compound & space group & system & theory & remark & lattice thermal conductivity κ$_{L}$ at 200 K [W/m·K] & lattice thermal conductivity κ$_{L}$ at 400 K [W/m·K] & lattice thermal conductivity κ$_{L}$ at 600 K [W/m·K] \\
\hline
MgO & Fm$\bar{3}$m, no. 225 & B at the O position, neutral defect with 3 unpaired electrons, concentration 1 × 10²⁰ cm⁻³ & PBEsol (partly with r2SCAN force constants) + T-matrix and Boltzmann transport & the same calculation in r2SCAN missed its lab check; leaves out scattering by the defect's spin or reorientation & 70.4 & 34.2 & 22.1 \\
ZnTe & F-43m & Fe on Zn's site, neutral, 4 unpaired electrons, 1e20 defects/cm³ & r2SCAN + T-matrix and Boltzmann transport & this method missed its lab check; leaves out scattering by the defect's spin or reorientation & 26.7 & 12.2 & 7.42 \\
m-HfO$_{2}$ & - & Mg interstitial, defects of charge +2 at 1×10²⁰ cm⁻³, no scattering by free electrons or holes, mean over crystal directions & HSE06 (partly with r2SCAN force constants) + T-matrix and Boltzmann transport & the same calculation in r2SCAN missed its lab check on dopants that give free carriers; the defect's scattering is probably a little low; the host's anharmonic force constants fit less well than usual & 15.8 & 8.26 & 5.79 \\